According to DFT-LDA, Zn3CdTe4 (P-43m) has a formation energy of -0.40 eV/atom.

At the GGA-PBE level, the TiTaGe<sub>2</sub>Si<sub>2</sub> (1 0 0) surface (C2) (6.4 Å film) (remark: doubtful: it includes the strain energy of another functional's geometry) shows an E<sub>surf</sub> of 1.70 J/m2.

According to GGA-PBE, the Li<sub>2</sub>LuIn (1 1 0) surface (Fm-3m) (4.8 Å film) (remark: doubtful) has a DOS near E<sub>F</sub> (about ±0.2 eV) of 0.482 states/eV per atom.

At the GGA-PBEsol level, the v<sub>Zn</sub><sup>0</sup> defect (5-fold site) in ThZn<sub>4</sub> (I4/mmm) (under -1.5% of biaxial strain in the (001) plane, 25-atom cell, Th-rich) shows a formation energy E<sub>f</sub> of 1.08 eV.

According to GGA-PBEsol, the (110) surface of Fe2PtCo (Pmmm) (4.2 Å film) has an average distance from each atom to its closest neighbor of 2.387 Å, a film thickness measured between the outermost atomic centers of 2.285 Å and a shortest interatomic distance of 2.333 Å.

At the PW91 level, LaYV<sub>2</sub>O<sub>8</sub> (I-4m2) shows an atomic volume of 14.5 Å³/atom.

According to GGA-PBEsol, the GeSiO<sub>4</sub> (0 1 0) surface (Cmmm) (12.4 Å film) has a theoretical minimum vertical band gap of 1.943 eV.

At the DFT-LDA level, the (10-10) surface of wurtzite CdSe (P63mc) (3.7 Å film) shows an E<sub>surf</sub> of 0.35 J/m2.

According to GGA-PBE, the GaAl<sub>4</sub>P<sub>5</sub> (1 0 0) surface (I-4m2) (3.9 Å film) has an ionization potential of 5.96 eV.

According to GGA-PBEsol, the Si<sub>2</sub>CGe (11-20) surface (P3m1) (3.4 Å film) has an ionization potential of 4.89 eV.

At the GGA-PBEsol level, Tl<sub>4</sub>Se<sub>3</sub>S (Fmm2) shows an atomic volume of 27.1 Å³/atom.

According to GGA-PBE, the v<sub>H</sub><sup>0</sup> defect in monoclinic caustic soda (24-atom cell) has a total spin moment m<sub>s</sub> of the cell of 1 Bohr magnetons and a largest local spin magnetic moment μ<sub>spin</sub> of 0.458 Bohr magnetons.